First-principles data

When the complex formed by an aluminum-site vacancy and magnesium on the aluminum site (VAl–MgAl) in wurtzite AlN (P63mc, No. 186) (spin magnetic moments of 3 and 2 μB in charge states -1 and -2, respectively) is calculated with HSE06 + one-dimensional multiphonon theory (remark: the spin is unsure; the pair isn't bound at some charges; from an extrapolated curve; other routes probably dominate; such values missed their lab check badly, and real capture can be far faster), the direct multiphonon capture cross-section at 300 K (hole capture at charge -2) is 2.6e-22 cm², the direct multiphonon capture cross-section at 150 K (hole capture at charge -2) is 2.7e-22 cm², the direct multiphonon capture cross-section at 450 K (hole capture at charge -2) is 5.4e-22 cm², the direct multiphonon capture coefficient at 300 K (hole capture at charge -2) is 2.4e-15 cm³/s and the activation energy of the capture cross-section near 300 K (hole capture at charge -2) is 0.03 eV.
When the pre-reactive complex for the protonolysis reaction Mo(OH)Cl4 + H2O → Mo(OH)2Cl3 + HCl in the gas phase (spin doublet) is calculated with PBE0-D3(BJ)//ωB97X-D3(BJ) (remark: not checked against measurements), the enthalpy at 298 K relative to the separated reactants is -52.3 kJ/mol.
We ran optB88-vdW//rev-vdW-DF2 on N2 adsorbed on Ru(0001) precovered with p-cymene at 0.6 molecules per nm² (1.59 nm² cell, cymene: p-cymene) (remark: the same calculation in rev-vdW-DF2 missed its lab check on clean surfaces; the clean surface's cell may differ in width) and found that its change in adsorption energy from the clean surface (positive if weaker) is -0.03 eV.
When interstitial Hf in zinc-blende InP (F-43m) (in the lowest form on its migration path) is calculated with DFT-PBEsol (remark: the same calculation in r2SCAN missed its lab check), the lowest principal value of the elastic dipole (positive if it expands the crystal) (charge +2, Fermi level at the valence band top) is 9.6 eV, the middle principal value of the elastic dipole (positive if it expands the crystal) (charge +2, Fermi level at the valence band top) is 12.4 eV and the highest principal value of the elastic dipole (positive if it expands the crystal) (charge +2, Fermi level at the valence band top) is 13.4 eV.
We ran r²SCAN+rVV10 on a surface O atom (bonded to Si, and to Si of the adsorbate; 0.4 Å below the adsorbate-free surface's top heavy atom) beside the adsorbed product of the step O-SiMe(OMe)2* + H2O → O-SiMe(OH)(OMe)* + MeOH (earlier: SiMe(OMe)3 binds at O-H and loses OMe as MeOH) on amorphous SiO2 with 4.1 OH per nm² (coverage 0.69 per nm²) (remark: one small patch, and a learned potential made the glass; the surface is metastable, as it has a lower form; the product may have lower forms) and found that its bond length O-Si is 1.61 Å and its bond length O-Si (to the adsorbate) is 1.64 Å.
We ran DD-PBE0 on HSE06 geometries on N on O's site next to S on O's site in β-Ga2O3 (C2/m) (charge 0, spin 1/2, on the O site with 3 Ga at a mean 1.91 Å and the O site with 3 Ga at a mean 1.87 Å, about C1 symmetry, nucleus: Ga with 2 O at 1.82 to 1.84 Å, 1 N at 1.86 Å and 1 S at 2.19 Å, 1.86 Å from the atom with the most spin) (remark: this charge is never the stable one) and found that its quadrupole coupling eQVzz/h of ⁶⁹Ga is -21.6 MHz and its net spin on the atom (in its Voronoi cell) is -0.003 electrons.
We ran r²SCAN+rVV10 on a reorganized amorphous Ta2O5 surface with OH termination after HCl adsorption to a coverage of 4.7 nm⁻² (1.27 nm² supercell) (remark: a rebuilt layer, which a real surface needn't reach; from a provisional projection; one patch of a glass that a learned potential made; the starting surface has a lower form) and found that its mean Cl-Ta ICOHP (added Cl bonded to 1 Ta) is -4.55 eV and its mean Cl-Ta bond order ICOBI (added Cl bonded to 1 Ta) is 0.75.
When the complex formed by a zinc-site vacancy and silver on the zinc site (VZn–AgZn) in wurtzite ZnO (charge 0, spin 1/2, about Cs symmetry, nucleus: Zn with 4 O at 1.94 to 2.01 Å, 2.01 Å from the atom with the most spin, mean of 2 alike) is calculated with r²SCAN on HSE06 geometries (remark: the isotropic part lacks core polarization), the isotropic ⁶⁷Zn hyperfine coupling a is -17.1 MHz and the axial ⁶⁷Zn hyperfine coupling b (A∥ = a + 2b) is -1.63 MHz.
We ran PBEsol ΔSCF on r²SCAN+rVV10 geometries on an N atom (in C6H18N3Ti; bonded to 2 C and Ti; accepting an H bond from O; one of 3 alike) of the adsorbed product of the step O-H* + Ti(NMe2)4 → O-Ti(NMe2)3* + HNMe2 on (OH + H)/Ge(100)-(2×1) (one pair per dimer, all OH on one side of the row) (at a coverage of 0.78/nm²) (remark: not checked against measurements; the product may have lower forms) and found that its core-level N 1s binding-energy shift (relative to N bonded to 2 C and Ti in gaseous Ti(NMe2)4) is -0.39 eV.
When the fourth intermediate in the aqueous cleavage of the Si-Ge bond of SiF3-Ge(SiH3)3 (a cluster model of SiGe) by OH⁻ (3 further explicit waters, etchant at 1 mol/L, associative path; at this point: with the bond broken and a new group on the center) is calculated with ωB97M-V/SMD//B3LYP-D4, the intrinsic atomic orbital charge on the central Si is 2.01 e and the intrinsic atomic orbital charge on the leaving Ge is -0.60 e.
When a missing O atom near the interface of noncrystalline SiO2 with the β-Ga2O3(-201) surface (1.0 Å from interface 1 on the β-Ga2O3 side, 3-fold Ga-coordinated site) is calculated with DFT-HSE06 (remark: one site in one model; this method missed its lab check), the transition level above valence band of β-Ga2O3 (+2/0) is 2.45 eV, the transition level below conduction band of β-Ga2O3 (+2/0) is 1.74 eV, the transition level above valence band of amorphous SiO2 (+2/0) is 3.31 eV and the transition level below conduction band of amorphous SiO2 (+2/0) is 4.16 eV.
When the reaction 1/2 Cl2(g) → Cl(surface) on Cl/CoSi2(111) (Si-Co-Si trilayer termination) at 12.8 Cl nm⁻², from the clean surface (1.10 nm² supercell) is calculated with rev-vdW-DF2//r²SCAN+rVV10 (remark: not checked against measurements; a rebuilt layer, which a real surface needn't reach), the mean reaction energy (from zero up to this coverage) is -1.70 eV and the mean reaction energy (from 8.2 per nm² up to this coverage) is -1.01 eV.
When the band of the antisymmetric Zr-F stretch of F bonded to three Zr (mixed with the Zr-F stretch of F bonded to two Zr; one mode per cell) on fluorinated monoclinic ZrO2(-111), with 18.0 F per nm² (1.3 nm² surface cell) is calculated with rev-vdW-DF2 (remark: not checked against measurements), the infrared intensity (per cell, field normal to the surface) is 3.5 km/mol.
We ran DFT-r2SCAN on an O vacancy with added H near the interface of SiO2 on Si0.75Ge0.25(001) strained to Si (0.3 Å into the Si0.75Ge0.25 from interface 1) (remark: one site in one model; shallow levels aren't counted) and found that its stable charge with the Fermi level at the VBM of Si0.75Ge0.25 is 1 e and its stable charge with the Fermi level at the CBM of Si0.75Ge0.25 is -1 e.
When a Zn atom (with a share of the trapped electrons; neighbours O at 1.94, 1.99 and 2.00 Å; nearest metal In at 2.82 Å; 3.69 Å from the defect) at interstitial H (charge -1; as a hydroxyl; nearest metals Ga at 2.5 Å, In at 2.7 Å, In at 2.8 Å, In at 3.0 Å and Ga at 3.0 Å) in a-In–Ga–Zn–O with cation ratio In:Ga:Zn = 2:3:1 is calculated with DFT-r2SCAN (remark: a learned potential made the glass; it may ionize in a larger cell; metals trap two of the electrons, and in HSE06 such forms are almost never as stable as charge +1), the gain of s electrons in the atom's sphere (relative to the same atom without the defect) is 0.06.
We ran r²SCAN-D4/SMD//B3LYP-D4 on the splitting of the Mo–N bond of MoO2(OH)-NHMoO2OH (a molecular model of the oxidised surface of molybdenum nitride) on reaction with H3PO4 in water (3 added explicit waters, c(etchant) = 1 mol/L, via initial addition of the new group to the metal) (remark: this method missed its lab check; rough, as its top isn't a saddle; the metal has fewer neighbors than in many solids, so may react far more easily than its film; the metal may hold too few waters; ωB97M-V's barriers on metals are below measured ones; forms with a further bridge, which can be much lower, were left out) and found that its Gibbs energy barrier at 25 °C (largest rise from the reactants or any minimum reached first) is 20.6 kJ/mol and its log10 of the Eyring rate per bond in s⁻¹ (25 °C, 1 mol/L of etchant) is 9.2.
We ran transition-state theory with Eckart tunneling on r²SCAN-D4//ωB97X-D3(BJ) on Rh(Me-amd)(CO) + H2S → RhH(Me-amd)(SH)(CO) (oxidative addition, gas phase) (Me-amd: N,N'-dimethylacetamidinate) (remark: the same calculation in ωB97M-V missed its lab check on rates; in ωB97M-V at 300 °C it's limited by collisions, so only an upper bound; overstated, as the saddle lies below the reactants; may be far slower at low pressure) and found that its log10 of the rate constant in cm³ molecule⁻¹ s⁻¹ (100 °C, high-pressure limit) is -9.4, its log10 of the rate constant in cm³ molecule⁻¹ s⁻¹ (200 °C, high-pressure limit) is -9.3, its log10 of the rate constant in cm³ molecule⁻¹ s⁻¹ (300 °C, high-pressure limit) is -9.3 and its log10 of the rate constant in cm³ molecule⁻¹ s⁻¹ (400 °C, high-pressure limit) is -9.3.
When molybdenum on the aluminum site (MoAl) in ordered In0.5Al0.5P (P-4m2, No. 115) is calculated with DFT-r2SCAN (remark: this charge state isn't settled), the Bader charge of the Mo atom (defect charge 0) is 0.96 e.
When an O atom (bonded to 4 In at 2.11 to 2.41 Å) in In2O3 (amorphous) (pristine, quenched model 6) is calculated with r²SCAN with semicore states (remark: such values missed their lab check; a learned potential made the glass), the quadrupole coupling C_Q of ¹⁷O is 3.78 MHz.
When antimony diffusion via vacancies in RhAl (Pm-3m, No. 221) (from substitutional Sb on the Rh sublattice plus an Rh vacancy, the most stable pair having Sb on an Al site) is calculated with PBEsol on r²SCAN geometries (remark: the same calculation in r2SCAN missed its lab check; may not be converged with the cell's size; an upper bound), the activation energy of diffusion at a fixed vacancy concentration is 3.07 eV.
We ran binary-encounter-Bethe (BEB) theory on G0W0 levels//ωB97X-D3(BJ) on gaseous ZrCl3(dmae) (name: trichloro(2-dimethylaminoethoxo)zirconium) (remark: not checked against measurements) and found that its total electron-impact ionization cross section at 100 eV is 28.7 Å², its total electron-impact ionization cross section at 200 eV is 22.7 Å², its total electron-impact ionization cross section at 500 eV is 13.3 Å² and its total electron-impact ionization cross section at 1000 eV is 8.03 Å².
We ran LAK on r²SCAN geometries on an O atom (bonded to 1 In and 3 Zn; 1.69 Å from the defect) at interstitial H (charge +1; as a hydroxyl; nearest metals Zn at 2.4 Å, Zn at 2.4 Å, Zn at 2.5 Å, Zn at 2.6 Å and Zn at 2.7 Å) in amorphous In-Zn oxide (In:Zn = 1:5) (remark: such values missed their lab check; a learned potential made the glass; includes a lasting rearrangement of the glass) and found that its quadrupole coupling C_Q of ¹⁷O is 0.76 MHz.
When the reaction 1/2 Cl2(g) → Cl(surface) on initially bare In0.5Ga0.5As(110), after adsorbing 4.1 Cl per nm² (1.46 nm² cell) is calculated with HSE06//r²SCAN+rVV10 (remark: r2SCAN+rVV10 missed its lab check on metals; a rebuilt layer, which a real surface needn't reach; the alloy is an ordered stand-in), the mean reaction energy (from zero up to this coverage) is -1.68 eV and the mean reaction energy (from 2.7 per nm² up to this coverage) is -1.42 eV.
We ran RPBE on rescaled r²SCAN geometries on a freestanding 1.07 nm thick membrane with (001) surface orientation, made of TiSi2 (Cmcm, No. 63) (thickness of 6 atomic planes) (remark: this method missed its lab check on elements' work functions) and found that its work function is 4.33 eV.